Calculated properties

Within DD-RSH-CAM, Al on Si's site in Zr3SiO8 in I-42m is found to have a transition level above valence band (+1/-1) of 1.57 eV and a transition level below conduction band (+1/-1) of 5.18 eV. Within r²SCAN, the (01-1) surface of CoNi7Si8 in P-1 (ending in Ni over Si, Ni, Si, Si and Ni) is found to have an outer atoms move out from slab middle (Ni) of -0.12 Å. Within DD-RSH-CAM, Au on Y's site in Y3Au3Bi4 in I-43d (remark: further charges may be stable) is found to have a transition level above valence band (0/-1) of 0.00 eV, a transition level below conduction band (0/-1) of 0.60 eV, a transition level above valence band (-1/-2) of 0.03 eV and a transition level below conduction band (-1/-2) of 0.57 eV. The (100) surface plane of Bi$_{10}$Mo$_3$O$_{24}$ in No. 5 (BiO-terminated, with O beneath, from the bulk band edges) was studied in HSE, where its ionization energy equals 6.69 eV. A $\mathrm{Zr_{Lu}}$ center in LuBiO$_3$ in No. 15 (site 4c at 0.25 0.25 0) was studied in r2SCAN with HSE06 band edges, where its zero phonon line (hole capture at charge 0) equals 3.26 eV, its relaxation energy (hole capture at charge 0) equals 1.54 eV, its mean phonon energy (hole capture at charge 0) equals 28 meV, its lower bound on the Huang Rhys factor (hole capture at charge 0) equals 55.3, its classical barrier to nonradiative capture (hole capture at charge 0) equals 0.48 eV and its emission peak if radiative (hole capture at charge 0) equals 1.73 eV. Within r2SCAN+rVV10 with HSE06 band edges, a $\mathrm{Li_{Sn}}$ center in SnPO$_3$F in No. 14 (remark: further charges may be stable) is found to have a zero phonon line (electron capture at charge 0) of 3.16 eV, a relaxation energy (electron capture at charge 0) of 1.52 eV, a mean phonon energy (electron capture at charge 0) of 63 meV, a classical barrier to nonradiative capture (electron capture at charge 0) of 0.44 eV, an emission peak if radiative (electron capture at charge 0) of 1.64 eV and an emission width at 300 K (electron capture at charge 0) of 0.80 eV. Within HSE, a nearest-neighbor $\mathrm{B_{Ga}}$–$\mathrm{Ga_{i}}$ pair in wurtzite GaN is found to have a binding energy (positive if they attract) (between neutral defects) of 3.66 eV. The (0001) surface plane of ZrAuZn$_4$ in No. 191 (Au-terminated, with 2 Zn beneath and, on the other side, terminated by 2 Zn, with Zr beneath) was studied in r²SCAN, where its mean surface energy equals 1.14 J/m² and its mean tensile surface stress averaged over directions equals -1.2 N/m. The (10$\bar{1}$2) surface plane of CaCuAs in No. 194 (CuAs-terminated, with 2 Ca beneath, from the bulk band edges) was studied in r²SCAN, where its ionization energy equals 3.10 eV. Within r²SCAN, the (001) surface plane of LaY$_5$S$_6$ in No. 12 (LaY$_2$-terminated, with 3 S beneath and, on the other side, terminated by 3 S, with 3 Y beneath) is found to have a mean surface energy of 1.23 J/m² and a mean tensile surface stress averaged over directions of 0.2 N/m. A $\mathrm{Al_{Zn}}$ center in Cu$_2$ZnSiTeS$_3$ in No. 8 (in the growth that favours it most) was studied in r2SCAN with HSE06 band edges (remark: further charges may be stable), where its formation energy with Fermi level in mid gap equals 1.06 eV. Within r2SCAN+rVV10, the (10$\bar{1}$3) surface plane of PtP$_2$O$_6$F$_2$ in No. 147 (F-terminated, with a half layer of O, P (out of PtP$_2$), a half layer of O, F, O, a half layer of O, PtP (out of PtP$_2$), a half layer of O, F, O, O and 2 O beneath, from the bulk band edges) is found to have an electron affinity of 4.86 eV. Within HSE, the (001) surface plane of KPO$_2$F$_2$ in No. 62 (terminated by 2 F, with K beneath, from the bulk band edges) is found to have an electron affinity of 1.03 eV. Within r²SCAN, the (110) surface plane of orthorhombic Ruddlesden–Popper La$_4$Ni$_3$O$_{10}$ in No. 64 (O-terminated, with Ni, a half layer of O and LaO beneath and, on the other side, terminated by a half layer of O, with La, O, O, O, La, Ni, 2 O, LaO, Ni, LaO and 2 O beneath) is found to have a mean surface energy of 1.39 J/m² and a mean tensile surface stress averaged over directions of 1.5 N/m. Within HSE, Gd(OH)$_2$I in No. 11 is found to have a theoretical layer band gap of 3.66 eV. Within HSE, the (010) face of double perovskite La2ZnIrO6 (top layer a half-occupied layer of O, then a half-occupied layer of O, La, O, ZnIr, O, La, 2 O, 2 O and La, from the bulk band edges) is found to have an electron affinity of 3.52 eV. Within r²SCAN, a nearest-neighbor $\mathrm{P_{Si}}$–$\mathrm{Ti_{Hf}}$ pair in hafnon (HfSiO$_4$) (remark: P_Si–Ti_Hf(-5) may not be converged; some electrons of P_Si(-3) may be the host's own) is found to have a binding energy (positive if they attract) (P_Si(-3) + Ti_Hf(-2) → P_Si–Ti_Hf(-5)) of -0.67 eV. Mg on Zr's site next to Mg on Zr's site in monoclinic ZrO2 in P21/c was studied in HSE (remark: the host may rearrange around Mg_Zr–Mg_Zr(0); the host may rearrange around Mg_Zr(+2)), where its binding energy (positive if they attract) (Fermi level at the host's own trapped hole's level) equals 0.06 eV. The (10$\bar{1}$2) surface plane of La$_2$Cu$_2$GeSi in No. 187 (CuSi-terminated, with 2 La beneath) was studied in r²SCAN, where its work function equals 3.33 eV. Within PBE0, Sr on La's site next to a vacancy of La in hexagonal La2O3 in P-3m1 (remark: the host may rearrange around Sr_La–v_La(0); the host may rearrange around Sr_La–v_La(-2)) is found to have a transition level above valence band (0/-2) of 1.66 eV. Within r²SCAN, the (0001) surface plane of Sc$_2$RuAl$_3$ in No. 194 (Sc-terminated, with Ru beneath and, on the other side, terminated by 3 Al, with Sc beneath) is found to have a mean surface energy of 2.05 J/m² and a mean tensile surface stress averaged over directions of 2.1 N/m. Within HSE, Ti vacancy in BaMg3TiN4 in Cm is found to have a transition level above valence band (-2/-3) of 1.63 eV, a transition level below conduction band (-2/-3) of 1.70 eV, a transition level above valence band (-3/-4) of 2.40 eV and a transition level below conduction band (-3/-4) of 0.93 eV. The (111) surface plane of Sc$_2$Ni in No. 227 (terminated by a half layer of Sc, with 3 Sc beneath) was studied in r²SCAN, where its work function equals 2.84 eV. The (10-11) facet of TmCo4B in No. 191 (terminated by Co over Co and 2 Co) was studied in r²SCAN, where its work function equals 4.61 eV. A dilute Ni solute in AlTi7N8 in Fm-3m was studied in r²SCAN (remark: it replaces Al; with a chemical potential of -2.23 eV for the replaced atom), where its heat of solution from its element equals 0.41 eV. The (10$\bar{1}$0) surface plane of CaNiAs in No. 187 (Ca-terminated, with As beneath) was studied in r²SCAN, where its work function equals 2.26 eV. Within r2SCAN with HSE06 band edges, a $\mathrm{C_{P}}$ center in PtSi$_3$P$_2$ in No. 1 (site 1a at 0.94 0.56 0.6) is found to have a transition level above valence band (0/-1) of 0.01 eV and a transition level below conduction band (0/-1) of 1.00 eV. The (011) surface plane of CuGaTeSe in No. 24 (Se-terminated, with Ga beneath, from the bulk band edges) was studied in HSE, where its electron affinity equals 4.23 eV. The (101) surface of BiAuCl6 in P-1 (ending in Cl (out of 4 Cl) over Cl, Cl, 3 Cl (out of 4 Cl) and Cl) was studied in r2SCAN+rVV10, where its theoretical gap at face equals 1.00 eV. The (111) surface plane of BaAuSeF in No. 67 (terminated by a half layer of Au, with Se beneath, from the bulk band edges) was studied in r²SCAN, where its electron affinity equals 3.12 eV. A self-trapped hole polaron in BaCu$_4$S$_3$ in No. 63 was studied in r²SCAN (remark: The perfect crystal gains by a distortion that a defect or a carrier set off in another calculation, so it is probably unstable at 0 K, and these numbers are for the undistorted form; no self-trapped carrier was found), where its trapping energy equals 0.00 eV. The (110) surface plane of Ta$_3$Si$_2$ in No. 127 (Si-terminated, with Ta beneath) was studied in r²SCAN, where its work function equals 4.75 eV.